polar orthorhombic (Pca21) HfO2 with Sn on 6.25% of the cation sites, stress-free, one quasi-random Hf30Sn2O64 cell, single domain, axis 1 the long one and 3 along the polarization as counted from fluorite / HSE06 (remark: not checked against measurements) / elastic stiffness coefficient c11 (Voigt notation) 314 GPa / elastic stiffness coefficient c22 (Voigt notation) 411 GPa / elastic stiffness coefficient c33 (Voigt notation) 399 GPa / elastic stiffness coefficient c23 (Voigt notation) 123 GPa / elastic stiffness coefficient c13 (Voigt notation) 74 GPa / elastic stiffness coefficient c12 (Voigt notation) 118 GPa